Calculated properties

[GGA-PBE] ordered Mg₀.₇₅Zn₀.₂₅O in Pm3̄m, cubic: length of lattice vector a = 4.273 angstrom, density = 4.306 g/cm³, ⟨d_NN⟩ = 2.136 angstrom, smallest first-neighbour distance of oxygen = 2.136 angstrom, largest O–ligand distance in the first coordination shell = 2.136 angstrom
[PBE+D3(BJ)] WMoSSe3 in P3m1, -2% biaxial strain in the (0001) plane: length of lattice vector a = 3.180 angstrom, cell parameter along the c axis = 12.70 angstrom, density = 8.192 g/cm³, ⟨d_NN⟩ = 2.478 angstrom, smallest first-neighbour distance of selenium = 2.509 angstrom, largest Se–ligand distance in the first coordination shell = 2.527 angstrom
[GGA-PBEsol] Mn₅Si₃ in P6₃/mcm, hexagonal, -1.5% isotropic strain within the (0001) plane: length of lattice vector a = 6.562 angstrom, cell parameter along the c axis = 4.576 angstrom, density = 6.984 g/cm³, ⟨d_NN⟩ = 2.266 angstrom, smallest first-neighbour distance of silicon = 2.258 angstrom, largest Si–ligand distance in the first coordination shell = 2.672 angstrom; vs measured: unstrained Mn5Si3 (hexagonal, P63/mcm): a = 6.912, c = 4.81 Å, density 6.01 g/cm³
[PBE+D3(BJ)] ReMoP₂Cl₂ in Cm, monoclinic, -1.5% isotropic strain within the (100) plane: length of lattice vector a = 12.62 angstrom, b lattice parameter = 3.103 angstrom, cell parameter along the c axis = 5.320 angstrom, density = 6.708 g/cm³, ⟨d_NN⟩ = 2.398 angstrom, smallest first-neighbour distance of molybdenum = 2.401 angstrom
[GGA-PBE] ZnPbS₂ in R3̄m, rhombohedral, at 4 GPa: length of lattice vector a = 3.818 angstrom, cell parameter along the c axis = 19.28 angstrom, density = 6.894 g/cm³, ⟨d_NN⟩ = 2.652 angstrom, smallest first-neighbour distance of zinc = 2.567 angstrom, largest Zn–ligand distance in the first coordination shell = 2.567 angstrom
[GGA-PBEsol] ordered PtSi₀.₂₅Ge₀.₇₅ in Pm, monoclinic: length of lattice vector a = 5.710 angstrom, b lattice parameter = 3.681 angstrom, cell parameter along the c axis = 6.036 angstrom, density = 13.43 g/cm³, ⟨d_NN⟩ = 2.465 angstrom, conventional-cell β = 90.18 degrees
[GGA-PBEsol] SnGaCu₆ in Pmm2, orthorhombic, +1.6% isotropic strain within the (001) plane: length of lattice vector a = 4.308 angstrom, b lattice parameter = 5.425 angstrom, cell parameter along the c axis = 4.499 angstrom, density = 8.996 g/cm³, ⟨d_NN⟩ = 2.571 angstrom, smallest first-neighbour distance of tin = 2.653 angstrom
[PBE+D3(BJ)] ordered W₀.₅Mo₀.₅S₁.₇₅Te₀.₂₅ in P3m1, trigonal, +0.75% isotropic strain within the (0001) plane: length of lattice vector a = 3.214 angstrom, cell parameter along the c axis = 24.57 angstrom, density = 6.886 g/cm³, ⟨d_NN⟩ = 2.437 angstrom, smallest first-neighbour distance of tungsten = 2.420 angstrom, largest W–ligand distance in the first coordination shell = 2.421 angstrom
[r2SCAN+D3(BJ)] ordered WSe₀.₇₅Te₁.₂₅ in Pm, monoclinic, +1% isotropic strain within the (001) plane: length of lattice vector a = 6.188 angstrom, b lattice parameter = 3.459 angstrom, cell parameter along the c axis = 13.68 angstrom, density = 9.134 g/cm³, ⟨d_NN⟩ = 2.659 angstrom, smallest first-neighbour distance of tungsten = 2.532 angstrom
[GGA-PBEsol] Nb2PtPdSi2 in Pmn21, +2% biaxial strain in the (001) plane: length of lattice vector a = 3.860 angstrom, b lattice parameter = 6.526 angstrom, cell parameter along the c axis = 7.259 angstrom, density = 9.872 g/cm³, ⟨d_NN⟩ = 2.480 angstrom, smallest first-neighbour distance of niobium = 2.651 angstrom
[GGA-PBEsol] KYSn2O6 in I-42m: length of lattice vector a = 5.556 angstrom, cell parameter along the c axis = 8.222 angstrom, density = 6.038 g/cm³, ⟨d_NN⟩ = 2.145 angstrom
[GGA-PBEsol] Ta6AsP5 in P-62m: length of lattice vector a = 5.673 angstrom, cell parameter along the c axis = 6.745 angstrom, density = 11.62 g/cm³, ⟨d_NN⟩ = 2.514 angstrom, smallest first-neighbour distance of phosphorus = 2.501 angstrom, largest P–ligand distance in the first coordination shell = 2.534 angstrom